Task: estimate the BEEF-vdW on rescaled rev-vdW-DF2 geometries result for N at a subsurface interstitial site of Mo(100) (1.3 N atoms/nm², most stable site 2.15 to 4.3 Å deep) (remark: the same calculation in rev-vdW-DF2 missed its lab check on pure metals).
Answer: ΔE_abs for NH3(g) → N(abs) + 3/2 H2(g) (negative if exothermic) 1.28 eV